Calculated properties

Q: What does r²SCAN give for Ca2MoO4 (Fd-3m)?
A: The mean atomic volume is 14.0 Å^3/atom.

Experiment gives FeOF (P42/mnm) an ordered moment of 4.8 μB (for Fe, 4.2 K).
Q: What does r²SCAN+U give for FeOF (P63/mmc)?
A: The maximum local moment m_max is 3.84 μ_B, the magnetization is 0.00 T and the magnetic energy difference ΔE = E_other − EFM (lowest-energy other order) is -267 meV per magnetic atom.

Q: What does r²SCAN give for In2SiO3 (Pnma)?
A: The E_f is -1.97 eV/atom.

Task: estimate the r²SCAN result for the (100) surface of Y2Be2ZrO7 (P-421m).
Answer: surface formation energy 0.84 J m-2

Q: What does r²SCAN+DMFT at 600 K with a fixed double counting, paramagnetic give for AcFe2Ge2 (I4/mmm) (double counting: fixed, bands: r2scan, kelvin: 600)?
A: The DMFT gap in the paramagnetic phase is 0.0 eV, the effective mass enhancement from dynamical mean-field theory is 1.44, the Sommerfeld coefficient γ per formula unit from DMFT is 9.7 mJ/(mol K²), the largest long-lived local moment along one axis in paramagnetic DMFT is 0.34 μ_B and the largest unscreened (instantaneous) local moment along one axis within DMFT is 1.78 μ_B.

Q: What does GGA-PBEsol give for Ni2Pd4In (Cmmm) (remark: the magnetic order is undecided)?
A: The net magnetic moment μ is 0.00 μB/atom.

Task: estimate the r²SCAN result for InMoO (P-421m).
Answer: mean atomic volume 17.5 Å^3/atom

Task: estimate the r²SCAN+rVV10 result for YBiHfO5 (Pbca).
Answer: theoretical Eg 3.48 eV